First-principles data

Q: What does GLLB-SC give for tetragonal WTeMo2O12 (P4) (remark: doubtful)?
A: The electron effective mass is 0.37 mₑ.

Q: What does PBE give for La2ScGaO6 (Fm-3m)?
A: The electron effective mass is 0.71 mₑ.

Task: estimate the r2SCAN result for rhombohedral indium aluminum oxide InAl3O6 (R3).
Answer: electron effective mass 0.39 mₑ

Q: What does GLLB-SC give for Cd2TiSnO6 (R3)?
A: The electron effective mass is 0.38 mₑ.

Q: What does r2SCAN give for Ge3Si3N8 (Pm) (+1.6% biaxial strain in the (010) plane)?
A: The electron effective mass is 0.35 mₑ.

Task: estimate the PBEsol result for InAlO3 (R3m) (-3% biaxial strain in the (11-20) plane, other dimensions held).
Answer: electron effective mass 0.28 mₑ

Task: estimate the PBEsol result for monoclinic GeSnO4 (C2).
Answer: electron effective mass 0.50 mₑ

Task: estimate the PBEsol result for monoclinic nickel tungstate (NiWO4) (P2/c) (-3.6% [001] uniaxial strain, lateral dimensions fixed) (remark: doubtful: the gap is so narrow that the bands may be inverted).
Answer: electron effective mass 0.92 mₑ

Q: What does PBE+D4 give for trigonal Mg2Cl3Br (P3m1)?
A: The electron effective mass is 0.36 mₑ.

Q: What does PBEsol give for HfZrSiGeO8 (I-4m2)?
A: The electron effective mass is 1.41 mₑ.

Task: estimate the MS2 result for trigonal gallium aluminum nitride GaAlN2 (P3m1).
Answer: electron effective mass 0.23 mₑ

Q: What does rVV10 give for monoclinic Ge4SSe2Te (Cm) (remark: doubtful)?
A: The electron effective mass is 0.27 mₑ.